compound  symmetry  system  method  remark  ionization potential (IP) [eV]
Al₅As₄N(010) surface  No. 8  5.8 Å slab  r2SCAN meta-GGA  -  5.50
F₄Fr₅H(001) surface  No. 87  6.1 Å slab  HSE06 hybrid DFT  -  3.81
BrCoS  No. 12  2D sheet, thickness 1 layer  HSE06 hybrid DFT  -  6.75
Cl₆NaTl₂Y(112̄0) surface  No. 148  11.3 Å slab  DFT (PBEsol)  -  6.76
SrIrO4  C2/c  (001) surface, 10.2 Å film  r2SCAN meta-GGA  -  5.40
ordered Cd₀.₆Zn₀.₄S  -  (100) surface slab, ~8 Å thick ({110} of the parent cubic lattice), outermost S replaced by Te  DFT (PBEsol)  -  4.87
RbICl  P-1  (100) surface, 18.3 Å film  rMGGAC  -  5.82
Ag₄Cl₅Na(100) surface  No. 139  5.8 Å slab  DFT (PBEsol)  doubtful: the cells may differ in a second way, such as a distortion that only some of them made, so their differences needn't come from the stated change  5.35
BrRhTe  No. 11  2D sheet, thickness 1 layer  rVV10  -  6.08
Ba₂BiO₆Sb(010) surface  No. 12  6.0 Å slab  HSE06 hybrid DFT  -  6.07
Al₄AsGaP₄(010) surface  No. 8  7.8 Å slab  HSEsol  -  6.12
Al₃AsBP₃(100) surface  No. 25  9.2 Å slab  DFT-LDA  -  5.29
AgGaInLa(110) surface  No. 216  5.0 Å slab  MS-B86bl  -  3.22
ordered Sc₀.₅Ga₀.₅N(101̄0) surface  No. 166  5.4 Å slab  LAK  -  3.70
Li2PbGeSe4  I-42m  (100) surface, 10.3 Å film  r2SCAN meta-GGA  -  6.09
BaCdBiF  -  (100) film, about 9 Å thick (on the ordered crystal's own axes), with As for the outermost Bi  DFT (PBEsol)  -  2.70